DFT results

compound, symmetry, case, functional, remark, defect formation energy [eV]
In5AlAs4Sb2, P3m1, "point defect V_In (q = 0) (site 2 of 5), 36-atom cell, from the pure elements", r²SCAN, -, 3.67
Rb2KMnF6, I4/m, "point defect V_F (q = 0) (6-fold site), 30-atom cell, from the pure elements", r²SCAN+rVV10, doubtful: it includes the strain energy of another functional's geometry, 4.66
VCu5Al2, Pmmm, "point defect v_Cu (q = 0) (next to 4 Al, 2 Cu and 2 V), 32-atom cell, from the pure elements", GGA-PBEsol, -, 0.91
Y3PdNiCuAl3, P3, "point defect Y_Al (q = 0), 27-atom cell, from the pure elements", r²SCAN+rVV10, -, 1.46
Sn4GeSi9, Cm, "point defect V_Sn (q = 0) (site 1 of 4), 42-atom cell, from the pure elements", r²SCAN, -, -0.36
CdMn2Br6, -, "point defect V_Mn (q = 0) in a sheet, 36-atom cell, from the pure elements", r²SCAN, doubtful: it includes the strain energy of another functional's geometry, 4.18
CaLa3Pt8, R3m, "point defect La_Pt (q = 0) (site 4 of 4), 48-atom cell, from the pure elements", r²SCAN, doubtful, 2.78
Zr2Ti3C5, R-3m, "point defect V_Zr (q = 0), 40-atom cell, from the pure elements", r²SCAN, -, 9.32
RhCu, P4/nmm, "point defect Cu_Rh (q = 0), 32-atom cell, Rh-rich", r²SCAN, -, 0.05
RbNaTa2O6, P4/mmm, "point defect H_i (q = 0), 30-atom cell, from the pure elements", GGA-PBEsol, -, 0.81
La5Ti2O12, C2/m, "point defect V_Ti (q = 0), 38-atom cell, from the pure elements", AM05, doubtful: it includes the strain energy of another functional's geometry, 15.19
KTeOF3, P21, "point defect V_F (q = 0) (site 1 of 3), 24-atom cell, from the pure elements", r²SCAN+D4, -, 4.43
Ba2GaAsP, Pmmn, "neutral Ga-on-As antisite, 30-atom cell, from the pure elements", r²SCAN, -, 2.33
TiP2S6, R3, "neutral Ti vacancy, 36-atom cell, from the pure elements", LDA, doubtful: it includes the strain energy of another functional's geometry, 8.31
CdZn5S3Se3, Cm, "neutral Se vacancy (site 2 of 3), 36-atom cell, from the pure elements", GGA-PBEsol, -, 3.64
HfZrSbAs, P-3m1, "point defect Hf_Sb (q = 0), 32-atom cell, from the pure elements", optB88-vdW, doubtful: it includes the strain energy of another functional's geometry, 4.46